Computed values

Crystal	Space group	System	Theory	Remark	Surface formation energy [J/m²]
Sc₃SiN₂ (101̄1)	P6₃/mmc	-	r2SCAN meta-GGA	-	1.6
chalcopyrite MgGeP₂ (103)	-	-	r2SCAN meta-GGA	-	0.9
TiV₃C₂As₂ (101̄2)	P3m1	-	r2SCAN meta-GGA	-	1.9
Ta₅C₄ (001)	I4/m	-	r2SCAN meta-GGA	-	1.9
TiSn₉O₂₀ (111̄)	C2/m	-	r2SCAN meta-GGA	-	1.4
Ta₁₁RuSi₂₄ (211̄)	C2	-	r2SCAN meta-GGA	-	2.0
Zn₂O(SO₄)	C2/m	(100) slab	r2SCAN+rVV10	-	0.5
CaMg8Be7Te16	I-4	(100) surface	r2SCAN meta-GGA	perhaps lowered by a distortion	0.6